DFT results

| formula | symmetry | case | method | remark | result |
|---|---|---|---|---|---|
| (110)-oriented Cu5Rh surface | P4/mmm | slab thickness = 5.5 Å | HSE | doubtful | density of states within about 0.2 eV of the Fermi energy 0.407 states/eV per atom |
| AgRhGeS4 | Imma | - | r²SCAN | - | cell parameter a 7.206 angstrom; b lattice parameter 7.272 angstrom; unit-cell parameter c 10.05 angstrom |
| Ba4Mg5La | P4/mmm | (110) surface, 5.9 Å film | GGA-PBEsol | - | surface formation energy 0.5 J m-2 |
| SnIn3Sr3Ge2H3 | R3 | - | rSCAN | doubtful: it includes the strain energy of another functional's geometry | heat of formation -0.5 eV atom⁻¹ |
| Sn2AgPdBa | Cmme | Co_{Pd} center, substitution level 1/6 | LDA | - | density of states within about 0.4 eV of the Fermi energy 0.541 states/eV per atom |
| (010)-oriented ZnMgSe2 surface | Pmc21 | slab thickness = 14.2 Å | HSE | - | surface formation energy 0.4 J m-2 |
| Pt3MnSr2Si4 | P-4m2 | - | GGA-PBEsol | - | cell parameter a 4.200 angstrom; unit-cell parameter c 10.09 angstrom |
| Si4CGe3 | Pmm2 | - | TASK | - | density of states within about 0.4 eV of the Fermi energy 0.038 states/eV per atom |
| AlScCl6 | R3 | free-standing 2D crystal, 1-layer-thick film | HSE | - | EA 3.6 eV |
| Hf5Sc3P8 | R-3m | Cl_{P} center (next to 4 Hf and 2 Sc), 12.5% Cl substitution | GGA-PBEsol | - | density of states within about 0.4 eV of the Fermi energy 0.339 states/eV per atom |
| In2GaP3 | P21 | neutral P interstitial, 24-atom cell, from the pure elements | GGA-PBEsol | - | ΔE_f 2.9 eV |
| Ag2Li4NaKI8 | Cm | - | r²SCAN | - | heat of formation -1.2 eV atom⁻¹ |